Calculated properties

Calculations on a C atom (in C10H29N4Ta; bonded to 3 H and C; one of 3 alike) of reacted Ta(NtBu)(NMe2)3 (turned into C10H29N4Ta (with H2 from the slab, on O)) on hydroxylated α-cristobalite SiO2(101) (single silanols, 4.9 OH/nm²) (adsorbed at an areal density of 0.61/nm²) with HSE06 ΔSCF on r2SCAN+rVV10 geometries (remark: its lab check passed, but had no case like this; other products may be lower) yield a BE(C 1s) relative to E_vac of the surface prior to adsorption (single-line experimental calibration) of 290.46 eV.